DFT results

Formula  Symmetry  Case  Functional  Remark  Result
Mg4IrCu  I422  at 2.5 GPa  vdW-DF-cx  without LO-TO splitting  maximum zone-center phonon frequency (no LO-TO splitting) 326 cm⁻¹
rhombohedral indium monoselenide  -  -  r2SCAN+D3(BJ)  -  volume 29.6 Å^3/atom